Computed values

| Compound | Symmetry | Case | Theory | Result |
|---|---|---|---|---|
| tetragonal RuRh5Pd2 | #139 | neutral Pd-on-Rh antisite defect (Pd_{Rh}) (next to 4 Pd, 6 Rh and 2 Ru), 32-atom cell | PBEsol | density of states N(E) averaged over approximately E_F ± 0.4 eV 1.275 states/eV per atom |
| monoclinic Si5C | #10 | - | LDA | density of states N(E) averaged over approximately E_F ± 0.4 eV 0.117 states/eV per atom |
| tetragonal USiSe | #139 | Bi atom occupying a Se lattice site (Bi_{Se}), 25% Bi | LDA | density of states N(E) averaged over approximately E_F ± 0.4 eV 1.867 states/eV per atom; spin polarization near the Fermi level 48.90 %; cell spin magnetic moment 4.86 μB; largest local spin magnetic moment μ_spin 1.455 μB |
| tetragonal ordered Zr0.5Ti1.5Ru | #123 | - | HISS | density of states N(E) averaged over approximately E_F ± 0.4 eV 0.526 states/eV per atom |
| tetragonal Y2ScInO | #123 | - | LDA | density of states N(E) averaged over approximately E_F ± 0.4 eV 0.671 states/eV per atom |
| Pt2AuAg3 | P-3m1 | - | HSE06 | density of states N(E) averaged over approximately E_F ± 0.4 eV 0.311 states/eV per atom |
| tetragonal ScTi2Al4 | #139 | neutral Sc interstitial (Sc_{i}), 28-atom cell | TASK | density of states N(E) averaged over approximately E_F ± 0.4 eV 0.644 states/eV per atom |
| trigonal Ag3In7Sn2 | #156 | neutral Sn-on-In antisite defect (Sn_{In}) (site 2 of 7), 36-atom cell | HSE06 | density of states N(E) averaged over approximately E_F ± 0.4 eV 0.341 states/eV per atom |